DFT results

Compound	System	Functional	Remark	Result
reaction Me-amd* → CH3CNCH3* + CH3N* on Al/Cu-terminated η2-CuAl(001) (axes b < c < a)	Me-amd: N,N'-dimethylacetamidinate	rev-vdW-DF2	this method missed its lab check; a much lower path may exist	activation energy (Ea) relative to the adsorbed reactant state 1.28 eV
reaction Ir(C2H4)2(acac)* → Ir(C2H4)(acac)* + C2H4* on Ir(211) precovered with 2.2 B per nm²	1.82 nm² cell, acac: acetylacetonate	r2SCAN+rVV10//rev-vdW-DF2	the same calculation in rev-vdW-DF2 missed its lab check on clean surfaces' barriers; it may split as it lands; DFT didn't follow the whole path	activation energy (Ea) relative to the adsorbed reactant state 0.31 eV
reaction Rh(EtCp)(cod)* → Rh(cyclo[CH2CH2CHCHCH2CHCHCH])(EtCp)* + H* on Rh(211) precovered with 7.9 O per nm²	1.78 nm² cell, cod: 1,5-cyclooctadiene	optB88-vdW//rev-vdW-DF2	the same calculation in rev-vdW-DF2 missed its lab check on clean surfaces' barriers; the layer rearranges into a higher form than its reference, and a lower one may exist	activation energy (Ea) relative to the adsorbed reactant state 1.31 eV; transition-state energy relative to the gas-phase reactant -0.52 eV
bond scission CH₃CH(CH₃)OH* → CH₃CH(CH₂)OH* + H* on Mo(110) bearing 1.1 coadsorbed toluene per nm²	lateral cell area: 1.75 nm²	optB88-vdW//rev-vdW-DF2	the same calculation in rev-vdW-DF2 missed its lab check on clean surfaces' barriers	activation energy (Ea) relative to the adsorbed reactant state 0.83 eV
reaction Al(hfac)(CH3)* → Al(hfac)* + CH3* on Al/Cu-terminated θ-CuAl2(101)	hfac: hexafluoroacetylacetonate	optB88-vdW//rev-vdW-DF2	the same calculation in rev-vdW-DF2 missed its lab check	activation energy (Ea) relative to the adsorbed reactant state 0.95 eV
reaction Ru(C2H5)(Cp)* → Ru(Cp)* + C2H5* on Ru(10-11)	-	RPBE//rev-vdW-DF2	an adsorbate's ring lies on the surface, and has nearly left its metal; the barrier may be too low, as DFT didn't follow the whole path; the barrier may be far too high, as the path may not begin at the reactant's lowest pose	activation energy (Ea) relative to the adsorbed reactant state 0.68 eV
cyclo[CH₂CH₂CH₂CH₂CH₂CH]* → cyclo[CH₂CH₂CH₂CH₂CHCH]* + H* on Al/Ru-terminated RuAl(110)	-	optB88-vdW//rev-vdW-DF2	the same calculation in rev-vdW-DF2 missed its lab check	activation energy (Ea) relative to the adsorbed reactant state 0.09 eV
the reaction MoOCl4* → MoOCl3* + Cl* on Si-terminated tetragonal MoSi2(112) precovered with 3.2 N(CH3)2 per nm²	1.24 nm² cell	RPBE//rev-vdW-DF2	the barrier may be too high, as the path starts above the reactants' lowest state; the surface itself rearranges	activation energy (Ea) relative to the adsorbed reactant state 0.60 eV; transition-state energy relative to the gas-phase reactant 0.32 eV; ETS(covered) − ETS(clean), both relative to the gas phase 1.80 eV
decomposition of chemisorbed or physisorbed HCO to surface-bound CH and O on Hf/N-terminated HfN(100)	-	RPBE//rev-vdW-DF2	-	activation energy (Ea) relative to the adsorbed reactant state 1.39 eV